When orthorhombic CsHg$_{2}$AlSe$_{4}$ [I222, no. 23] is calculated with r2SCAN+rVV10, the b-axis hole mass m$_{h}$,b is 1.4 m₀, the hole mass along the a-axis is 2.4 m₀ and the hole effective mass along the c axis is 4.4 m₀.